Calculated properties

Task: estimate the scalar-relativistic ωB97M-V result for an isolated system of one neutral manganese atom and one neutral gold atom (zero of energy at infinitely separated atoms, lowest electronic state obtained) (remark: not checked against measurements).
Answer: two-body interaction energy at 1.3 Å separation 43.18 eV, two-body interaction energy at 1.4 Å separation 28.37 eV, two-body interaction energy at 1.5 Å separation 18.62 eV, two-body interaction energy at 1.6 Å separation 11.61 eV, two-body interaction energy at 1.8 Å separation 3.731 eV and two-body interaction energy at 2 Å separation 0.314 eV

Q: What does scalar-relativistic MP2 give for an isolated system of one neutral palladium atom and one neutral cadmium atom (zero of energy at infinitely separated atoms, lowest electronic state obtained) (remark: not checked against measurements)?
A: The two-body interaction energy at 0.9 Å separation is 376.7 eV, the two-body interaction energy at 1 Å separation is 243.6 eV, the two-body interaction energy at 1.1 Å separation is 159.3 eV, the two-body interaction energy at 1.2 Å separation is 104.4 eV, the two-body interaction energy at 1.3 Å separation is 68.22 eV and the two-body interaction energy at 1.4 Å separation is 43.80 eV.

Q: What does scalar-relativistic ωB97M-V give for an isolated system of one neutral krypton atom and one neutral tellurium atom (zero of energy at infinitely separated atoms, lowest electronic state obtained) (remark: not checked against measurements)?
A: The two-body interaction energy at 3.5 Å separation is 0.017 eV and the two-body interaction energy at 3.75 Å separation is -0.015 eV.

Q: What does scalar-relativistic CCSD(T) give for an isolated system of one neutral cobalt atom and one neutral silver atom (zero of energy at infinitely separated atoms, lowest electronic state obtained) (remark: not checked against measurements)?
A: The two-body interaction energy at 0.7 Å separation is 577.1 eV, the two-body interaction energy at 0.8 Å separation is 338.9 eV, the two-body interaction energy at 0.9 Å separation is 209.2 eV, the two-body interaction energy at 1 Å separation is 133.2 eV, the two-body interaction energy at 1.2 Å separation is 54.87 eV and the two-body interaction energy at 1.4 Å separation is 22.65 eV.